Computed values

Calculations on an unsupported Ø 0.75 nm nanowire with [111] axial orientation, made of Ta (Im-3m) (7 atoms per unit cell) with r²SCAN (remark: magnetic here, unlike the bulk, perhaps spuriously; functionals differ widely on its moments) yield a largest local magnetic moment on any atom of 0.30 μB, an algebraically smallest magnetic moment on any atom (largest moment defined as positive) of -0.30 μB and a sum of local magnetic moments per 7-atom cell of 0.00 μB.
With rev-vdW-DF2 on r2SCAN+rVV10 geometries, we obtain for one Cs atom on substrate-free monolayer 1H-WSe2 with one vacant W site (remark: not checked against measurements) a penetration barrier from above, relative to the landing site of 4.82 eV and a permeation barrier through the sheet from the lower side, relative to the adsorption site where the atom lands of 4.82 eV.